First-principles data

BLYP predicts that tetragonal PbVO2H in P4/mmm (constrained to the BaVO2H lattice) has a magnetic moment of 0.38 μB/atom.

revTPSS predicts that rhombohedral Na3MnH6 in R-3 has a magnetic moment of 0.20 μB/atom.